## ZnTe (#186)
DFT (r2SCAN) results
εs: 10.4
experiment: ZnTe (zincblende, F-43m): static permittivity = 10.4